DFT results

ωB97M-V/C-PCM//B3LYP-D4 run on splitting of the Ge-H bond of the SiGe model compound Ge(SiH₃)₃-H by the F⁻ anion in water, 3 further explicit waters, etchant at 1 mol/L, direct path with no adduct (remark: this method missed its lab check) finished: G(reactant complex) − G(separated reactants) at 25 °C = 46.0 kJ mol⁻¹, Gibbs energy of the first transition state relative to the separated reactants (Ge-F forms, Ge-O forms and Ge-H breaks, 25 °C) = 182.8 kJ/mol, Gibbs energy with respect to the infinitely separated reactants of the intermediate with the bond cleaved and a new group attached to the centre at 25 °C = 169.9 kJ mol⁻¹, TS2 free energy referenced to the free reactants (H-transfer step, T = 25 °C) = 172.5 kJ mol⁻¹, ΔG(separated reactants → product complex) at 25 °C = 58.4 kJ mol⁻¹